Calculated properties

Compound	Case	Theory	Remark	Result
heavily tin-doped BAs (F-43m, 1.1×10²¹ dopant atoms/cm³ on 3.12% of the boron sites)	non-SOC calculation, ordered array of neutral impurities, host at its undoped r2SCAN lattice constants	r2SCAN meta-GGA	the same calculation in HSE06 missed its lab check	optical effective mass m*_opt from rigidly filling the undoped host's conduction band with as many electrons 0.373 m0; rigid-band unscreened plasma energy of the pristine host at equal electron density 2.06 eV
heavily beryllium-doped AlP (F-43m, 1.5×10²¹ dopant atoms/cm³ on 6.25% of the aluminum sites)	non-SOC calculation, ordered array of neutral impurities, host at its undoped r2SCAN lattice constants	HSE06 on r²SCAN geometries	this method missed its lab check	m_opt (pristine host, rigid-band model, equal hole density) 0.638 m0; rigid-band unscreened plasma energy of the pristine host at equal hole density 1.81 eV
Br-doped 2H-MoSe2 (P63/mmc) with 1% of Se sites substituted (3.2×10²⁰ cm⁻³)	layered bulk crystal, periodic neutral dopants, pristine r2SCAN+rVV10 cell, no SOC	r²SCAN on r²SCAN+rVV10 geometries	the same calculation in HSE06 missed its lab check; the sampled k-points may miss some valleys	optical mass m_opt with the donors replaced by host atoms and jellium at the same free-electron count 0.636 m0; unscreened plasma energy ħω_p of the undoped host at the same electron density in jellium 0.837 eV
AlAs (space group F-43m) doped with 6.8×10²⁰ cm⁻³ Be occupying 3.12% of the Al sublattice	non-SOC calculation, ordered array of neutral impurities, host at its undoped r2SCAN lattice constants	HSE06 on r²SCAN geometries	this method missed its lab check	m_opt (pristine host, rigid-band model, equal hole density) 0.531 m0; rigid-band unscreened plasma energy of the pristine host at equal hole density 1.33 eV